Calculated properties

According to DFT-r2SCAN, monoclinic Mg2HgSe3 in Cc, monoclinic (remark: doubtful) has a hole conductivity effective mass (directional harmonic mean) of 0.505 m_0.

According to r2SCAN+D3(BJ), In2BP3 in I-4m2 has a hole conductivity effective mass (directional harmonic mean) of 0.194 m_0.

According to DFT-r2SCAN, Th4N2Bi2SO in C222 has a hole conductivity effective mass (directional harmonic mean) of 0.254 m_0, a Voigt–Reuss–Hill shear modulus of 31.09 GPa, an E_Hill of 83.20 GPa, an alloy formation enthalpy from the I-4m2 parent compounds Th2NBiO and Th2NBiS of -23.40 meV/atom, a Hill-averaged Poisson ratio of 0.338 and a longitudinal sound speed in the polycrystalline material of 3.556 km/s.

According to DFT-r2SCAN, rhombohedral SrBi2HfS6 in R3, rhombohedral has a hole conductivity effective mass (directional harmonic mean) of 0.582 m_0.

According to PBEsol+D3(BJ), triclinic Sr2B4SnPbS12 in P-1, triclinic has a hole conductivity effective mass (directional harmonic mean) of 0.773 m_0.

At the DFT-r2SCAN level, rhombohedral K2O6IBr in R3m, rhombohedral shows a hole conductivity effective mass (directional harmonic mean) of 1.021 m_0 and a maximum phonon frequency at Γ (simulation cell) of 806.3 cm⁻¹.

According to vdW-DF-cx, a sheet of monoclinic WMo2S5Te in Cm, monoclinic (2-layer-thick film) has a hole conductivity effective mass (directional harmonic mean) of 1.489 m_0.

According to DFT-r2SCAN, SrAlInGe2O8 in P3 (remark: doubtful) has a hole conductivity effective mass (directional harmonic mean) of 6.509 m_0.

According to DFT (LDA), trigonal HgB2C8N8 in P-3m1, trigonal (remark: doubtful) has a hole conductivity effective mass (directional harmonic mean) of 5.222 m_0.

According to DFT-r2SCAN, KLi2F3 in I4/mmm (remark: doubtful) has a hole conductivity effective mass (directional harmonic mean) of 2.124 m_0.

According to DFT-PBEsol, monoclinic Zn3Al3As2PS3 in Cm, monoclinic has a hole conductivity effective mass (directional harmonic mean) of 0.300 m_0, a Voigt–Reuss–Hill shear modulus of 37.95 GPa, an E_Hill of 97.50 GPa, a maximum phonon frequency at Γ (simulation cell) of 445.5 cm⁻¹, an alloy formation enthalpy from the R3m parent compounds ZnAlAsS and ZnAlPS of 0.167 meV/atom and a Hill-averaged Poisson ratio of 0.284.

According to DFT-PBEsol, orthorhombic Ga3AlAs4 in Fmm2, orthorhombic has a hole conductivity effective mass (directional harmonic mean) of 0.115 m_0.

According to DFT-PBEsol, orthorhombic Ga4NP2Sb in Fmm2, orthorhombic (remark: doubtful) has a hole conductivity effective mass (directional harmonic mean) of 0.293 m_0.

At the DFT (LDA) level, cubic Cs2KIrH6 in Fm-3m, cubic (remark: doubtful) shows a hole conductivity effective mass (directional harmonic mean) of 7.772 m_0.

At the HLE16 level, monoclinic Rb2SrZn2Se4 in C2/m, monoclinic (remark: doubtful) shows a hole conductivity effective mass (directional harmonic mean) of 1.227 m_0.

At the DFT-PBEsol level, orthorhombic Ba3CaTe2Se2 in Cmmm, orthorhombic shows a hole conductivity effective mass (directional harmonic mean) of 0.355 m_0 and an alloy formation enthalpy from the Cmmm parent compounds Ba3CaSe4 and Ba3CaTe4 of 50.10 meV/atom.

At the DFT-r2SCAN level, rhombohedral Tl2MnSnBr6 in R-3, rhombohedral shows a hole conductivity effective mass (directional harmonic mean) of 0.504 m_0 and a highest spin magnetic moment among all atomic sites of 4.490 μ_B.

At the TPSS level, monoclinic CoAsP in P2_1/c, monoclinic (remark: doubtful) shows a hole conductivity effective mass (directional harmonic mean) of 0.444 m_0.

At the rev-vdW-DF2 level, tetragonal BaCa3Se4 in P4/mmm, tetragonal shows a hole conductivity effective mass (directional harmonic mean) of 0.373 m_0.

At the r2SCAN-L level, perovskite cesium calcium hydride in Pm-3m, cubic shows a hole conductivity effective mass (directional harmonic mean) of 0.961 m_0.

According to DFT-r2SCAN, rhombohedral Bi2PbSnO6 in R3, rhombohedral has a hole conductivity effective mass (directional harmonic mean) of 1.340 m_0.

According to MS1, triclinic Mg2Pb2Se3Te in P1, triclinic has a hole conductivity effective mass (directional harmonic mean) of 0.331 m_0.

At the DFT (LDA) level, monoclinic ScSbSe2Te in Cm, monoclinic (remark: doubtful: the gap is so narrow that the bands may be inverted) shows a hole conductivity effective mass (directional harmonic mean) of 0.309 m_0.

At the DFT-PBEsol level, rhombohedral Cu3AgGa4O8 in R-3m, rhombohedral shows a hole conductivity effective mass (directional harmonic mean) of 0.923 m_0, a Voigt–Reuss–Hill shear modulus of 59.09 GPa, an E_Hill of 158.2 GPa, an elastic constant C11 of 241.5 GPa, an elastic constant C12 of 87.18 GPa and an elastic constant C13 of 102.5 GPa.

At the DFT-PBEsol level, trigonal CsSrBiBr6 in P312, trigonal (remark: doubtful) shows a hole conductivity effective mass (directional harmonic mean) of 6.655 m_0.

According to DFT (LDA), a sheet of monoclinic Al2Se5 in C2/m, monoclinic (1L) has a hole conductivity effective mass (directional harmonic mean) of 1.477 m_0.

According to DFT-HSE06, orthorhombic Cs4Ca2Cl4IBr3 in Amm2, orthorhombic (remark: doubtful) has a hole conductivity effective mass (directional harmonic mean) of 1.939 m_0.

According to MN12-L, cubic NaBaSrO6I in F-43m, cubic (remark: doubtful) has a hole conductivity effective mass (directional harmonic mean) of 1.620 m_0.

At the DFT (LDA) level, RhTeBr in P21/m (remark: doubtful: the gap is so narrow that the bands may be inverted) shows a hole conductivity effective mass (directional harmonic mean) of 0.348 m_0.

According to DFT-PBEsol, trigonal Zn2SnGeW2O12 in P-3, trigonal (remark: doubtful) has a hole conductivity effective mass (directional harmonic mean) of 3.770 m_0.

According to r2SCAN+rVV10, Na2ReI6 in P-31m (remark: not the ground state; doubtful) has a hole conductivity effective mass (directional harmonic mean) of 1.363 m_0.

According to rVV10, rhombohedral MnC2O6 in R-3, rhombohedral (remark: doubtful) has a hole conductivity effective mass (directional harmonic mean) of 1.784 m_0.